Simulation summary

1. CdMgCl₄, sheet, at the lattice parameters of MgZnCl₄: PBE+D3 electron affinity 3.45 eV
2. Rb₂SeBr₆ (Fm3̄m): HSE06@PBE calculated smallest direct gap 3.046 eV